crystal & system & theory & remark & (0/1-) defect level above the top of the valence band [eV] & (0/1-) defect level below the bottom of the conduction band [eV] \\
\hline
Ge & Al_Ge–Al_Ge complex, net spin 0 μB at charge 0 and 1 μB at charge -1 & HISS & the pair isn't bound at some charges; this method missed its lab check & 0.05 & 1.01 \\